{"formula": "a Ge vacancy near the interface of SiO2 on Si0.75Ge0.25(001) strained to Si", "case": "6.3 Å into the Si0.75Ge0.25 from interface 1, at a site bonded to 1 Ge + 3 Si", "xc": "HSE06", "remark": "one site in one model; a nearby site is lower; a lower state of another sort isn't counted; not converged with the cell's size; this method missed its lab check", "E(-1/-2) − E_V, with E_V of Si0.75Ge0.25 [eV]": 0.75, "E_CBM(Si0.75Ge0.25) − ε(-1/-2) [eV]": 0.16, "(-1/-2) charge transition level above the VBM of amorphous SiO2 [eV]": 4.47, "depth of the (-1/-2) defect level below the conduction band edge of amorphous SiO2 [eV]": 3.00}
{"formula": "SiCl3* → SiCl2* + Cl* on Ni/Si-terminated NiSi(111)", "xc": "optB88-vdW//rev-vdW-DF2", "remark": "not checked against measurements", "reaction energy relative to isolated adsorbed species, without coadsorbate interactions [eV]": -0.57}
{"formula": "gas-phase dissociative electron attachment e⁻ + Htfac → CF3C(OH)CHC(O)CH2 + H⁻", "case": "parent molecule: trifluoroacetylacetone (enol)", "xc": "ωB97M-V//ωB97X-D3(BJ)", "remark": "not checked against measurements", "minimum energy thermochemically required for the reaction at 0 K [eV]": 3.32}
{"formula": "Σ51 (551)[1-10] symmetric tilt grain boundary in diamond-cubic C", "xc": "r2SCAN", "remark": "not checked against measurements", "work of separation W_sep to relaxed, clean crystal surfaces [J/m^2]": 7.57, "work of cohesion of the perfect crystal across the grain-boundary planes [J/m^2]": 10.10}
{"formula": "hydroxylated monoclinic ZrO2(-111), with 4.5 bridging OH per nm²", "case": "reaction O-H* + Ru(EtCp)2 → O-Ru(EtCp)* + EtCpH (Ru(EtCp)2 = bis(ethylcyclopentadienyl)ruthenium) at a full inhibitor layer of aniline (bound by aniline + OH* → C6H6N* + H2O; 2.3 per nm²), less one molecule per cell,, 1.33 nm² cell, gas at 10 Pa", "xc": "transition-state theory on r2SCAN+rVV10", "remark": "not checked against measurements; an unconfirmed saddle; the separated products may be too high; with estimated vibrations", "log10 of the net rate per site in s⁻¹ at 150 °C, ignoring competing reactions": -16.2, "log10 of the net rate per site in s⁻¹ at 250 °C, ignoring competing reactions": -13.5, "log10 of the net rate per site in s⁻¹ at 350 °C, ignoring competing reactions": -11.6}
{"formula": "orthorhombic Hf0.5Zr0.5O2 between TiN(111) electrodes", "case": "Hf atom (bonded to 5 O at 1.99 to 2.63 Å and 2 Ti at 2.94 to 3.65 Å; 2.8 Å into the orthorhombic Hf0.5Zr0.5O2 from the electrode's outer plane that the polarization points away from) in a stack", "xc": "r2SCAN ΔSCF", "remark": "atoms' shifts narrowly missed their lab check; one small model of the interface; the stack's own moments are left out; a final state screened by an electron from the metal, up to 1 eV under the poorly screened one; the oxide's binding energies are probably too high", "Hf 4f XPS binding energy difference (solid vs. Fermi level minus gas-phase HfF4 vs. vacuum level) [eV]": -8.93}
{"formula": "Al(dmap)(CH3) adsorbed on Cu(111)", "case": "dmap: 1-dimethylamino-2-propoxide", "xc": "optB88-vdW//rev-vdW-DF2", "remark": "the same calculation in rev-vdW-DF2 missed its lab check", "formation energy relative to Al(s), CH4(g), H2O(g), NH3(g) and H2(g) [eV]": 2.11}
{"formula": "2H-MoSe2:V (P63/mmc, 12.5% Mo-site substitution, [V] = 2.0×10²¹ cm⁻³)", "case": "bulk layered crystal, periodic array of neutral dopants, at the undoped r2SCAN+rVV10 lattice, no spin-orbit coupling", "xc": "r2SCAN on r2SCAN+rVV10 geometries", "remark": "not checked against measurements", "shift of the valence band maximum on doping, referenced to the host atomic cores [eV]": 0.205, "VBM spectral weight [%]": 85, "V character of the VBM [%]": 20, "exchange splitting of the valence band maximum (minority minus majority spin) [eV]": 0.176, "CBM shift upon doping, with host-core alignment [eV]": 0.090, "Bloch character retained by the conduction band edge [%]": 96}
{"formula": "amorphous In-Ga-Zn-O (In:Ga:Zn = 1:1:4)", "case": "In atom (bonded to 6 O; 2.72 Å from the defect) at interstitial H (charge -1; as a hydroxyl; nearest metals Ga at 2.5 Å, In at 2.5 Å, In at 2.6 Å, In at 2.7 Å and Zn at 2.8 Å)", "xc": "HSE06 on r2SCAN geometries", "remark": "such values missed their lab check, which had only other elements; a learned potential made the glass; it may ionize in a larger cell; metals trap two of the electrons, and in HSE06 such forms are almost never as stable as charge +1; includes a lasting rearrangement of the glass", "¹¹⁵In quadrupolar coupling constant C_Q [MHz]": 173}
{"formula": "one Au atom on free-standing single-layer 1T-PtSe2 with one Pt atom removed", "xc": "RPBE on r2SCAN+rVV10 geometries", "remark": "the same calculation in r2SCAN+rVV10 missed its lab check", "transition-state energy relative to the isolated atom, for passage through the sheet [eV]": -0.76, "energy change from an adatom on the pristine sheet to the transition state for crossing the sheet [eV]": -0.06}
{"formula": "polar o-ZrO2 with 3.12% of the cations replaced by Mg and 1.56% of the O sites left vacant as compensation", "case": "(111) film at -2% biaxial strain, one quasi-random Zr31MgO63 cell", "xc": "PBEsol", "remark": "not checked against measurements", "theoretical bandgap energy (counting any defect levels) [eV]": 3.61}
{"formula": "cyclo-CH2CH2CH2CHCH adsorbed on Ru(10-15)", "xc": "RPBE//rev-vdW-DF2", "remark": "the same calculation in rev-vdW-DF2 missed its lab check on binding energies", "Gibbs adsorption energy within the harmonic approximation at 200 °C and 10 Pa [eV]": 0.47, "Gibbs adsorption energy within the harmonic approximation at 300 °C and 10 Pa [eV]": 0.75, "Gibbs adsorption energy within the harmonic approximation at 400 °C and 10 Pa [eV]": 1.02}
{"formula": "unsupported 6-cation-layer Hf0.5Zr0.5O2 (100) slab cleaved from the antipolar Pbca phase", "case": "indexed on a 10.0 × 5.2 × 5.1 Å cell, Hf and Zr in alternate planes, with 4 H2O taken up on each face per 27 Å² cell", "xc": "one-shot HSE06 on r2SCAN+rVV10 orbitals and geometries", "remark": "not checked against measurements; some molecules are loosely bound and turn easily; sensitive to the arrangement of H", "shift in bulk-based ionization potential from the bare-slab value (averaged over both surfaces) [eV]": 0.10}
{"formula": "GaN (wurtzite), Gd content 8.33% of cation sites", "case": "stress-free, one quasi-random Ga44Gd4N48 cell, single domain", "xc": "r2SCAN+rVV10", "remark": "this method missed its lab check", "d33 [pm/V]": 4.5, "d31 [pm/V]": -2.2, "d15 [pm/V]": -3.7, "effective thin-film piezoelectric constant d33,f, clamped in plane, along c [pm/V]": 3.11}
{"formula": "(0001) face of alpha-quartz SiO2 bearing 9.7 geminal silanols per square nanometer", "case": "etch step (*O)2Si(OH)2 + H2O(g) + NH3(g) → (*O)Si(OH)3 + *OH + NH3(g) (H2O breaking the Si-O back bond, with NH3 as the proton's relay), 1.44 nm² cell", "xc": "HSE06-D3(BJ)//r2SCAN+rVV10 with a ωB97M-V cluster correction", "remark": "not checked against measurements", "total adsorption energy of the two co-adsorbed reactants (negative for exothermic adsorption) [eV]": -1.06, "overall reaction energy (isolated reactants to isolated products) [eV]": 0.61, "reaction energy from separated reactants to adsorbed products [eV]": 0.22}
{"formula": "pristine β-Ga2O3(010)", "case": "surface O atom (bonded to H and 2 Ga; 0.1 Å below the adsorbate-free surface's top heavy atom) beside reacted acetic acid (split into C2H3O2 (on Ga) and H (on O)), coverage 0.73 per nm²", "xc": "r2SCAN+rVV10", "remark": "the surface is metastable, as it has a lower form; other products may be lower", "bonded O–H distance [Å]": 0.96, "distance from O to its nearest bonded Ga neighbour [Å]": 1.87, "max. O-Ga bond distance [Å]": 1.99}
{"formula": "water-solvated [FeF3(H2O)3] complex", "case": "octahedral, sextet", "xc": "B3LYP-D4/C-PCM with no outer waters", "d(Fe–F) [Å]": 1.870, "iron–water bond length [Å]": 2.180}
{"formula": "a-HfO2/a-In2O3 interface with a nearby oxygen vacancy", "case": "5.4 Å into the amorphous HfO2 from interface 1, total charge +2, reaction: H in the O vacancy + H on a nearby anion → the vacancy + H2", "xc": "r2SCAN + harmonic transition-state theory", "remark": "one path at one site in one model; may include a change elsewhere in the stack; only H's modes are counted, with one too many at the saddle; no tunnelling; not checked against measurements", "forward-rate isotope ratio, H over D, at T = 125 °C": 1.3, "forward-rate isotope ratio, H over D, at T = 400 °C": 1.1, "factor by which the reverse reaction is faster with hydrogen than with deuterium at 125 °C": 0.9, "factor by which the reverse reaction is faster with hydrogen than with deuterium at 400 °C": 1.1}
{"formula": "α-alumina", "case": "Cr on the Al site, in its lowest form at each charge", "xc": "HSE06", "remark": "the supercell may bias an open shell's anisotropy; not checked against measurements", "formation energy relative to the unstrained crystal at -1.5% hydrostatic volume strain, defect charge 0 [meV]": 77, "formation energy relative to the unstrained crystal at +1.5% hydrostatic volume strain, defect charge 0 [meV]": -74, "E_form(ε_biax = -2%) − E_form(ε_biax = 0), (001) plane, q = 0 [meV]": 163, "E_form(ε_biax = +2%) − E_form(ε_biax = 0), (001) plane, q = 0 [meV]": -163, "E_form(ε = -1%) − E_form(ε = 0), uniaxial σ ∥ [100], q = 0, lowest-energy orientation [meV]": 29, "E_form(ε = +1%) − E_form(ε = 0), uniaxial σ ∥ [100], q = 0, lowest-energy orientation [meV]": -28}
{"formula": "amorphous In-Ga-Zn-O (In:Ga:Zn = 2:1:2)", "case": "O atom (bonded to 2 In, 1 Ga and 1 Zn at 1.93 to 2.14 Å), defect-free, quenched sample 1", "xc": "r2SCAN with semicore states", "remark": "such values missed their lab check; a learned potential made the glass", "¹⁷O QCC (C_Q) [MHz]": -1.79}
{"formula": "amorphous InGaZnO4 generated with a cooling rate of 3 K/ps", "case": "O atom (bonded to 1 In, 1 Ga and 1 Zn; 2.75 Å from the defect) at interstitial H (charge -1; as a hydroxyl; nearest metals Zn at 2.2 Å, In at 2.6 Å, Ga at 2.6 Å, In at 2.7 Å and In at 2.8 Å)", "xc": "LAK on r2SCAN geometries", "remark": "such values missed their lab check; a learned potential made the glass; metals trap two of the electrons, and in HSE06 such forms are almost never as stable as charge +1; includes a lasting rearrangement of the glass", "¹⁷O QCC (C_Q) [MHz]": 3.75}
{"formula": "strained Si0.5Ge0.5(001)-(2×1):H, lattice-matched in plane to Si (strain −2.0%)", "case": "reaction H(g) + H* → H2(g) (abstraction by a radical) at a surface Si atom, 2.36 nm² cell", "xc": "RPBE//r2SCAN+rVV10", "remark": "not checked against measurements; one random arrangement of the alloy", "reaction energy ΔE, separated reactants → separated products [eV]": -1.22, "reaction energy from separated reactants to adsorbed products, before desorption [eV]": -1.22, "desorption energy of the gas-phase product [eV]": 0.00}
{"formula": "the gas-phase reaction SiMe3(SH) → SiMe3 + SH", "xc": "a collision-limit estimate on PBE0-D3(BJ)", "remark": "not checked against measurements", "log10(k∞,max/s⁻¹) at 200 °C": -24.9, "log10(k∞,max/s⁻¹) at 300 °C": -17.6, "log10(k∞,max/s⁻¹) at 400 °C": -12.4}
{"formula": "silicon (Si)", "sg": "Fd-3m", "case": "ordered Ti-for-Si substitution (1 per 16 Si sites), neutral Si15Ti cell of symmetry F-43m, in tension along [111], other stresses relaxed", "xc": "r2SCAN", "transverse strain along [1-10] at 1% tensile strain [%]": -0.2, "transverse strain along [1-10] at 2.5% tensile strain [%]": -0.6, "transverse strain along [1-10] at 5% tensile strain [%]": -1.1, "transverse strain along [1-10] at 7.5% tensile strain [%]": -1.6, "transverse strain along [1-10] at 10% tensile strain [%]": -2.1, "transverse strain along [1-10] at 12.5% tensile strain [%]": -2.5}